DFT results

Formula; Case; Functional; Remark; ⁶⁷Zn C_Q [MHz]; Electric field gradient asymmetry parameter
low-density amorphous InGaZnO4 (4.75 g/cm³); "Zn atom (bonded to 5 O; to 4 O without the defect; 2.38 Å from the defect) at an O vacancy holding two H (charge +2; as one H on metal and a hydroxyl; the missing O was bonded to 2 In, 1 Ga and 1 Zn; nearest metals Zn at 2.0 Å, Ga at 2.1 Å, In at 2.6 Å, In at 2.7 Å and Ga at 3.3 Å)"; r2SCAN; "such values missed their lab check; a learned potential made the glass"; -20.4; 0.81